Calculated properties

According to r²SCAN, Ga2Ti2Sc [P4/mbm] has a field gradient Vzz (Sc) of 1.15 ×10²¹ V/m², a field gradient's asymmetry (Sc) of 0.00, a quadrupole coupling size (Sc) of 6.11 MHz, a highest NQR line (Sc) of 1.31 MHz, a field gradient Vzz (Ti) of -2.75 ×10²¹ V/m² and a field gradient's asymmetry (Ti) of 0.48.
At the r2SCAN+rVV10 level, C28H36O2S4Si2 [P-1] shows a distance to the next valence band of 1.05 eV.
According to r2SCAN+U, CaIrO3-type Fe2O3 has an electron mass (along a) of 0.82 m_e, an electron mass (along b) of 6.0 m_e and an electron mass (along c) of 6.9 m_e.
According to r²SCAN, TiP2S6 [Fdd2] has a bulk modulus of 14 GPa.
According to r2SCAN+rVV10, Ti2SbTe2 [R-3m] has a magnetic moment of 0.00 μB per atom.
According to r2SCAN+rVV10, Zr2AsS2 [R-3m] has a mean Bader basin volume (Zr) of 13.3 Å³, a mean Bader basin volume (As) of 25.4 Å³ and a mean Bader basin volume (S) of 28.5 Å³.
According to r²SCAN, Sr2CaAg4Zn3 [P-4m2] has an electrons per atom (filled shells, Ag 4d) of 9.9, a band centre from the Fermi level (filled shells, Ag 4d) of -5.10 eV, an electrons per atom (filled shells, Zn 3d) of 10 and a band centre from the Fermi level (filled shells, Zn 3d) of -7.43 eV.
According to r²SCAN, Ir4Rh15Fe [P4/mmm] has a sizes of spin moments (with spin-orbit coupling, Fe) of 3.39 μB.
At the r2SCAN+U shifted to the HSE06 gap level, MnK2Br2F2 [I4/mmm] shows a refractive index at long wavelengths of 1.65, an electronic permittivity of 2.73, a refractive index at 589 nm of 1.68, a birefringence at long wavelengths of 0.067, a birefringence at 589 nm of 0.074 and a Abbe number of 44.
At the r²SCAN level, BiMo6Se8 [R-3] shows a colour CIELAB (L*) of 72, a colour CIELAB (a*) of -3, a colour CIELAB (b*) of -2 and a colour CIELAB (C*) of 4.
According to r2SCAN+U, CoDy2BaO5 [Immm] has an electron density of states mass of 0.77 m_e, an effective density of conduction states at 300 K of 1.7e+19 per cm³, a distance to the next conduction band of its spin of 0.61 eV, a hole mass of 4.9 m_e, a hole density of states mass of 7.9 m_e and an effective density of valence states at 300 K of 5.5e+20 per cm³.
According to r²SCAN, Er3NiSi3 [C2/m] has a mean Bader basin volume (Er) of 16.3 Å³, a mean Bader basin volume (Ni) of 15.9 Å³ and a mean Bader basin volume (Si) of 22.6 Å³.
According to r²SCAN, AgAlS2 [R-3m] has a theoretical band gap of 2.16 eV. In the lab, AgAlS2 (chalcopyrite, I-42d) shows a band gap of 3.13 eV.
At the r2SCAN+U level, Mn2P3O10 [P2_1/m] shows a density of 3.38 g/cm³.
At the r2SCAN+U level, Mn3KCs2F12 [C2/c] shows an electron density of states mass of 12 m_e, an effective density of conduction states at 300 K of 1e+21 per cm³, a distance to the next conduction band of its spin of 0.00 eV, a distance to the conduction bottom of the other spin of 1.84 eV, a hole mass of 3.6 m_e and a hole density of states mass of 3.7 m_e.
At the r²SCAN level, PdCaKF6 [Imma] shows a nearest neighbours (Pd–F) of 1.95 Å, a nearest neighbours (Ca–F) of 2.21 Å and a nearest neighbours (K–F) of 2.78 Å.
At the r2SCAN+rVV10 level, C16H10N4O4 [P-1] shows an electron mass (at 3° from [110]) of 3.5 m_e and an electron mass (at 11° from [1−10]) of 44 m_e.
At the r²SCAN level, Dy3SmNa4S8 [R-3m] shows an electron density of states mass of 1.2 m_e, an effective density of conduction states at 300 K of 3.2e+19 per cm³, a distance to the next conduction band of 0.00 eV, a hole mass of 1.1 m_e, a hole density of states mass of 2.2 m_e and an effective density of valence states at 300 K of 8.3e+19 per cm³.
According to r2SCAN+U shifted to the HSE06 gap, CrZnAsO6 [P4_2nm] has a refractive index at long wavelengths of 3.23, an electronic permittivity of 10.5, a refractive index at 589 nm of 2.92, a birefringence at long wavelengths of 0.252, a birefringence at 589 nm of 0.219 and an onset of direct absorption at 1 per μm of 1.34 eV.
At the r²SCAN level, RaSrYNbO6 [C2/c] shows a mean Bader charge (Ra) of 1.60 e, a mean Bader charge (Sr) of 1.65 e, a mean Bader charge (Y) of 2.21 e, a mean Bader charge (Nb) of 2.86 e and a mean Bader charge (O) of -1.39 e.
According to HSE06, BaHfAs2O8 [P-3] has a theoretical band gap of 6.12 eV.
At the r²SCAN level, AuFe2V2 [P4/mbm] shows a permittivity at 633 nm (ε1) of 2.2 and a permittivity at 633 nm (ε2) of 25.
According to r2SCAN+rVV10, Ba3Al2Te6 [C2/c] has a mean Bader charge (Ba) of 1.44 e, a mean Bader charge (Al) of 2.01 e and a mean Bader charge (Te) of -1.39 e.
According to r²SCAN, Pt6Ba2BP [R-3m] has a theoretical band gap with spin-orbit coupling of 0.00 eV.